Computed values

Task: estimate the r2SCAN+rVV10 result for the reaction AsH2C(CH3)3(g) → AsHC(CH3)3* + H* (dissociative adsorption; AsHC(CH3)3 goes to the Al atom and H to the As atom) at two bonded surface atoms (bare Al and bare As) on clean (110) surface of AlAs (lateral cell area of 1.36 nm²).
Answer: new As-Al bond length in the product 2.47 Å and new H-As bond length in the product 1.51 Å